[HISS] monoclinic ZrO2 (P21/c, no. 14), strontium-on-zirconium substitution (Sr(Zr)), spin magnetic moments of 0 and 1 μB in charge states 0 and -1, respectively, metastable in charge state 0 (remark: one charge is never the lowest (negative U); the carrier changes its orbital on the way; from an extrapolated curve; such barriers missed their lab check, and real ones can be far lower): classical thermal barrier for electron capture from the 1D configuration-coordinate model, starting charge state 0 = 0.01 eV, Marcus electron-capture barrier, q = 0 = 0.01 eV
[HISS] Mg at the Ga site near the GaN(0001) interface with Al2O3 on top, Al2O3/GaN interface 1, gallium-polar (0001) orientation of the GaN, 6.2 Å into the GaN (remark: one site in one model; shallow levels aren't counted): equilibrium trap charge state with the Fermi level at Ev of GaN = 0.00 e, favored charge state under n-type-limit conditions, EF = EC of GaN = -1 e
[binary-encounter-Bethe (BEB) theory on G0W0 levels//ωB97X-D3(BJ)] gaseous AsH, name: arsenic monohydride (remark: not checked against measurements): Maxwellian EII rate coefficient at kT_e = 2 eV = 2.7e-16 m³/s, Maxwellian EII rate coefficient at kT_e = 3 eV = 1.9e-15 m³/s, Maxwellian EII rate coefficient at kT_e = 5 eV = 1e-14 m³/s, Maxwellian EII rate coefficient at kT_e = 10 eV = 4.4e-14 m³/s
[HSE06] adsorbed N atom (N_ad) on free-standing monolayer 1T-PtS2 (remark: the same atoms are lower as another defect; the spin is unsure; such sites, shapes and spins missed their lab check): total spin magnetisation (q = +1) = 0.0 μB
[PBE0-D3(BJ)/SMD//B3LYP-D4] GeH2(OH)-GeH3 + ClO⁻ reaction (aqueous Ge-Ge oxidation, cluster model of Ge), with 3 extra water molecules treated explicitly, 1 mol L⁻¹ etchant, oxidation via a multistep mechanism (remark: this method missed its lab check; only the oxidant's O transfer was searched, and its Cl transfer may be much faster; ωB97M-V's barriers for Ge and SiGe are far above those from measured etch rates): Gibbs free energy of activation ΔG‡ at 25 °C for the greatest climb from the reactants or any previously reached minimum = 79.5 kJ/mol, per-bond log10 TST rate (rate in s⁻¹) for 1 M etchant at T = 25 °C = -1.1
[HSE06] substitutional nitrogen (N_O) near the interface in an amorphous Al2O3-on-InGa3Zn2O8 stack, both layers amorphous, 0.7 Å from interface 1 in a-Al2O3, coordinated by 3 Al (remark: one site in one model; a lower electronic state wasn't relaxed; includes a wider rearrangement of the stack; not converged with the cell's size; its depth differs with its charge; this method missed its lab check): effective electron correlation energy, U_eff, of the defect in charge state +2 = 0.31 eV
[r²SCAN+rVV10] hydroxylated (001)-oriented monoclinic HfO2 surface with 7.6 × 10¹⁴ bridging OH/cm², band of the bend of OH bonded to two Hf (mixed with the antisymmetric Hf-O stretch of O bonded to three Hf; the 3rd highest in wavenumber of 4 such; 2 modes per cell) at the reacting site after the step O-H* + O-HfCl3* → (O)2HfCl2* + HCl (earlier: HfCl4 binds at O-H and loses Cl as HCl; one surface proton had also moved), 1.1 nm² surface cell (remark: the product may have lower forms): relative weight of the specified vibration in the band = 62 %
[r²SCAN+rVV10] α-cristobalite SiO2(101) at a hydroxyl coverage of 4.9 nm⁻² (one OH per silanol Si), reaction O-H* + InEt3 → O-InEt2* + C2H6 (first ligand exchange), cell area 1.63 nm²: post-reaction HOMO level of the slab relative to E_vac (any gaseous by-product removed) = -5.93 eV, vacuum-referenced LUMO level of the slab after the step and desorption of any gaseous product = -1.38 eV, net change over the step in the simulation cell's out-of-plane dipole (positive outwards, initial surface to final surface, any gas-phase product removed) = 0.28 e Å
[PBEsol on HSE06 geometries] hexagonal La2O3 (P-3m1, no. 164), pair made of a zirconium-on-lanthanum substitution and a hafnium-on-lanthanum substitution (Zr(La)–Hf(La)), charge +1, spin 1/2, about Cs symmetry, nucleus: La with 7 O at 2.39 to 2.83 Å, 5.09 Å from the atom with the most spin (remark: this charge is never the stable one): net spin within the atom's Voronoi cell = 0.045 electrons
[PBEsol] clean amorphous InGaZnO4 surface, band of the Al-O stretch of O bonded to Al, Ga and Zn (mixed with the Ga-O stretch of O bonded to Al, Ga and Zn; skeletal bend at Zn bonded to five O; one mode per cell) at the reacting site before the step AlMe2* → AlMe* + Me* (earlier: AlMe3 monomer dissociates at its bond to Me), 1.2 nm² surface cell (remark: one small patch, and a learned potential made the glass): average length of the bonds undergoing the stretching vibration = 1.780 Å
[r²SCAN+rVV10//rev-vdW-DF2] reaction Ru(C2H5)Cp(CO)2* → Ru(C2H5)(CO)2* + (Cp)* on Ru(10-15) precovered with 8.9 NH per nm², supercell area of 1.69 nm² (remark: the same calculation in rev-vdW-DF2 missed its lab check on clean surfaces' barriers; the barrier may be too high, as the path starts above the reactants' lowest state; only an estimate, as no saddle converged; it binds differently on the clean surface; the clean surface's value is doubtful): transition-state energy relative to that on the clean surface, both referenced to the gas phase = 4.13 eV
[HSE06] Si vacancy containing added H near the interface of Si3N4 with the (001) face of Si, 1.2 angstroms inside the silicon from interface 1 (remark: one site in one model; the passivant doesn't stay bonded at the defect; its rebonding leaves an atom further out short of a bond; its depth differs with its charge): total spin magnetic moment (q = +1) = 0.00 μB, nearest-neighbour distance of the H atom (H–N), q = +1 = 1.016 Å, atomic charge of H in the intrinsic atomic orbital basis, charge state +1 = 0.32 e
[HSE06] a P vacancy near the interface of Al2O3 on In-terminated InP(001), 7.9 Å into the InP from interface 2, the lower cation-terminated (001) face of InP against Al2O3, at a site bonded to 4 In (remark: one site in one model; a metastable level; this method missed its lab check; includes rebonding): vertical charge transition level above the InP VBM (charge +2 → +1) = 0.80 eV, Franck-Condon shift in the final state of the +2 → +1 charge transition = 0.64 eV, 1D configuration coordinate offset ΔQ, charge states +2/+1 = 15.2 amu^½ Å
[HSE06 on r²SCAN geometries] amorphous In-Ga-Zn oxide (In:Ga:Zn = 2:3:1), O atom (bonded to 2 In, 1 Ga and 1 Zn at 1.88 to 2.26 Å), defect-free, quenched sample 6 (remark: such values missed their lab check; a learned potential made the glass): ¹⁷O quadrupole coupling constant (C_Q) = -1.62 MHz
[HSE06 on r²SCAN geometries] amorphous In-Ga-Zn oxide (In:Ga:Zn = 10:1:1), O atom (of a hydroxyl; neighbours Ga at 1.86 Å (which has 5 O), In at 2.24 Å (6 O); H at 0.996 Å; 1.0 Å from the defect) at interstitial H (charge +1; as a hydroxyl; nearest metals Ga at 2.4 Å, In at 2.6 Å, In at 2.8 Å, In at 2.9 Å and Zn at 3.2 Å) (remark: such values missed their lab check; a learned potential made the glass; includes a lasting rearrangement of the glass): ¹⁷O quadrupole coupling constant (C_Q) = -4.95 MHz, EFG asymmetry parameter η = 0.85
[r2SCAN] HfC (Fm-3m, no. 225), interstitial nickel atom (Ni(i)): QTAIM atomic charge q(Ni) = -0.04 e, local magnetic moment on Ni = 0 μB, relaxation volume = 15.3 Å3, nearest Ni–C separation = 2.02 Å, nearest Ni–Hf separation = 2.27 Å